| formula | symmetry | functional | result |
|---|---|---|---|
| ZrMn6Sn4Ge2 | P6/mmm | r2SCAN | 4d-projected local density of states at the Fermi level per eV per zirconium atom 0.79; 3d-projected local density of states at the Fermi level per eV per manganese atom 1.17; 5s-projected local density of states at the Fermi level per eV per tin atom 0.038; 5p-projected local density of states at the Fermi level per eV per tin atom 0.32; 4s-projected local density of states at the Fermi level per eV per germanium atom 0.025; 4p-projected local density of states at the Fermi level per eV per germanium atom 0.23 |
| Sr3Al2Ge2 | C2/m | r2SCAN | 4d-projected local density of states at the Fermi level per eV per strontium atom 0.32; 3p-projected local density of states at the Fermi level per eV per aluminum atom 0.36; 4s-projected local density of states at the Fermi level per eV per germanium atom 0.019; 4p-projected local density of states at the Fermi level per eV per germanium atom 0.34 |
| MnAu3Te4 | P-43m | r2SCAN+rVV10 | 3d-projected local density of states at the Fermi level per eV per manganese atom 0.19; 5d-projected local density of states at the Fermi level per eV per gold atom 0.20; 5s-projected local density of states at the Fermi level per eV per tellurium atom 0.010; 5p-projected local density of states at the Fermi level per eV per tellurium atom 0.59 |
| Y3Mg2Pd4 | C2/m | r2SCAN | 4d-projected local density of states at the Fermi level per eV per yttrium atom 0.76; 4d-projected local density of states at the Fermi level per eV per palladium atom 0.11 |
| LaNiSb | P6_3/mmc | r2SCAN | 5d-projected local density of states at the Fermi level per eV per lanthanum atom 0.53; 4f-projected local density of states at the Fermi level per eV per lanthanum atom 0.039; 3d-projected local density of states at the Fermi level per eV per nickel atom 0.20; 5s-projected local density of states at the Fermi level per eV per antimony atom 0.002; 5p-projected local density of states at the Fermi level per eV per antimony atom 0.12 |
| Y2Co3NiGe4 | P-4m2 | r2SCAN | 4d-projected local density of states at the Fermi level per eV per yttrium atom 0.62; 3d-projected local density of states at the Fermi level per eV per cobalt atom 0.98; 3d-projected local density of states at the Fermi level per eV per nickel atom 0.39; 4s-projected local density of states at the Fermi level per eV per germanium atom 0.042; 4p-projected local density of states at the Fermi level per eV per germanium atom 0.32 |
| CoNb3S6 | P6322 | r2SCAN | 3d-projected local density of states at the Fermi level per eV per cobalt atom 0.38; 4d-projected local density of states at the Fermi level per eV per niobium atom 0.78; 3p-projected local density of states at the Fermi level per eV per sulfur atom 0.13 |
| stage-1 EuC6 | - | r2SCAN | 5d-projected local density of states at the Fermi level per eV per europium atom 0.44; 4f-projected local density of states at the Fermi level per eV per europium atom 0.31; 2p-projected local density of states at the Fermi level per eV per carbon atom 0.12 |
| NiRhPd4 | C2/m | r2SCAN | 3d-projected local density of states at the Fermi level per eV per nickel atom 0.78; 4d-projected local density of states at the Fermi level per eV per rhodium atom 1.28; 4d-projected local density of states at the Fermi level per eV per palladium atom 0.71 |
| Ca2Ru2Zn | Immm | r2SCAN | 3d-projected local density of states at the Fermi level per eV per calcium atom 0.17; 4d-projected local density of states at the Fermi level per eV per ruthenium atom 0.47; 3d-projected local density of states at the Fermi level per eV per zinc atom 0.016 |
| CrMn6Co5 | Cmmm | r2SCAN | 3d-projected local density of states at the Fermi level per eV per chromium atom 0.13; 3d-projected local density of states at the Fermi level per eV per manganese atom 0.49; 3d-projected local density of states at the Fermi level per eV per cobalt atom 0.64 |
| Sr2Mg6Zn3 | P-62m | r2SCAN | 4d-projected local density of states at the Fermi level per eV per strontium atom 1.17; 3d-projected local density of states at the Fermi level per eV per zinc atom 0.005 |